Cs2Al2As2O9 (P-1), Sb substituting for As, 1 in 4 by r2SCAN meta-GGA → calculated widest gap near the Fermi level 4.059 eV, calculated gap between filled and empty levels 4.059 eV
CoNiCuSi (F4̄3m), Au atom occupying a Co lattice site (Au_Co), 1 in 8 by DFT-LDA (remark: doubtful: it includes the strain energy of another functional's geometry) → substitution energy 1.65 eV
Li₂TlCl₃ (Immm), (010)-oriented surface, 5.1 Å film by vdW-DF-C09 → surface energy 0.28 J/m²
La₈Ru₃Pt₂ (P1̄), neutral antisite Pt on the La sublattice (Pt_La) (next to 2 Pt and 2 Ru), 26-atom cell by r2SCAN+SOC → density of states within about 0.4 eV of the Fermi level 0.701 states/eV per atom
MgCd₄S₃Te₂ (I4̄m2), (100)-oriented surface, 6.5 Å film by r2SCAN+D3(BJ)-ATM → electron affinity 3.87 eV
TaIrCu₄ (F4̄3m), neutral vacancy on the Ta sublattice (V_Ta), 24-atom cell, from the pure elements by optB88-vdW (remark: doubtful: it includes the strain energy of another functional's geometry) → formation energy 3.40 eV
Ti₂WSi₂ (P4/mbm), (100)-oriented surface, 9.7 Å film by vdW-DF-cx (remark: doubtful: it includes the strain energy of another functional's geometry) → surface energy 2.99 J/m²
MgAl₂Te₄ (C2) by DFT (PBEsol) (remark: doubtful) → mean electron effective mass 0.40 electron masses